Computed values

| crystal | symmetry | functional | result |
|---|---|---|---|
| cubic NH3 (ammonia) | P2_13 | r2SCAN+SOC | spin-orbit-induced spin splitting in the valence band 0.00 meV; conduction band spin-splitting energy 0.00 meV |
| trigonal Na2Sn(PO4)2 | P-3 | r2SCAN+SOC | spin-orbit-induced spin splitting in the valence band 0.00 meV; valence-band linear Rashba/Dresselhaus spin-splitting coefficient 0.00 eV Å; conduction band spin-splitting energy 0.00 meV; SOC-induced spin-splitting parameter α (conduction band) 0.00 eV Å |
| Rb3BiPa2O9 | P-3m1 | r2SCAN+SOC | spin-orbit-induced spin splitting in the valence band 0.00 meV; valence-band linear Rashba/Dresselhaus spin-splitting coefficient 0.00 eV Å; conduction band spin-splitting energy 0.00 meV; SOC-induced spin-splitting parameter α (conduction band) 0.00 eV Å |
| tetragonal CsK2CdH5 | I4/mcm | r2SCAN+SOC | spin-orbit-induced spin splitting in the valence band 0.00 meV; valence-band linear Rashba/Dresselhaus spin-splitting coefficient 0.00 eV Å; conduction band spin-splitting energy 0.00 meV; SOC-induced spin-splitting parameter α (conduction band) 0.00 eV Å |
| triclinic C8H20AgBiI5N | P-1 | r2SCAN+SOC | spin-orbit-induced spin splitting in the valence band 0.00 meV; valence-band linear Rashba/Dresselhaus spin-splitting coefficient 0.00 eV Å; conduction band spin-splitting energy 0.00 meV; SOC-induced spin-splitting parameter α (conduction band) 0.00 eV Å |
| monoclinic C8H17BrN2 | P2_1 | r2SCAN+SOC | spin-orbit-induced spin splitting in the valence band 16 meV; valence-band linear Rashba/Dresselhaus spin-splitting coefficient 0.09 eV Å; conduction band spin-splitting energy 1 meV |
| trigonal TiTaSbO6 | P-31c | r2SCAN+SOC | spin-orbit-induced spin splitting in the valence band 0.00 meV; valence-band linear Rashba/Dresselhaus spin-splitting coefficient 0.00 eV Å; conduction band spin-splitting energy 0.00 meV; SOC-induced spin-splitting parameter α (conduction band) 0.00 eV Å |
| monoclinic CaCd2ZnO4 | P2/m | r2SCAN+SOC | spin-orbit-induced spin splitting in the valence band 0.00 meV; valence-band linear Rashba/Dresselhaus spin-splitting coefficient 0.00 eV Å; conduction band spin-splitting energy 0.00 meV; SOC-induced spin-splitting parameter α (conduction band) 0.00 eV Å |
| Ba2YScO5 | Cmc21 | r2SCAN+SOC | spin-orbit-induced spin splitting in the valence band 3 meV; conduction band spin-splitting energy 0.00 meV |
| cubic Rb3SbS3 | P2_13 | r2SCAN+SOC | spin-orbit-induced spin splitting in the valence band 17 meV; valence-band linear Rashba/Dresselhaus spin-splitting coefficient 0.17 eV Å; conduction band spin-splitting energy 18 meV |
| C6H15BrN2O4 | P21 | r2SCAN+SOC | spin-orbit-induced spin splitting in the valence band 6 meV; conduction band spin-splitting energy 0.00 meV |
| monoclinic BiCrO4F | C2/m | r2SCAN+SOC | spin-orbit-induced spin splitting in the valence band 0.00 meV; valence-band linear Rashba/Dresselhaus spin-splitting coefficient 0.00 eV Å; conduction band spin-splitting energy 0.00 meV; SOC-induced spin-splitting parameter α (conduction band) 0.00 eV Å |